First-principles data

crystal  space group  system  theory  result
In4GaAlSb6  C2  Cd substituting for In (site 2 of 4), 1 in 12  r²SCAN  length of lattice vector a 8.102 Å; b 24.30 Å; lattice parameter c 3.194 Å; mean dopant–neighbour distance over the 6 closest atoms 3.037 Å; relative variation of the volume per atom -0.416 %
Au<sub>3</sub>In<sub>3</sub>Sn  R-3, No. 148  tin-site silicon (Si<sub>Sn</sub>), 1 out of 4  r²SCAN  length of lattice vector a 8.121 Å; lattice parameter c 17.39 Å; mean dopant–neighbour distance over the 6 closest atoms 2.601 Å; relative variation of the volume per atom -2.210 %
B11 AuTi  -  titanium-site gallium (Ga<sub>Ti</sub>), 1 out of 16  r²SCAN  length of lattice vector a 3.317 Å; lattice parameter c 6.104 Å; mean dopant–neighbour distance over the 14 closest atoms 2.977 Å; relative variation of the volume per atom -0.215 %
BiBrSe  -  2D sheet  HSE  length of lattice vector a 4.141 Å; separation of the outermost nuclei along the surface normal 3.426 Å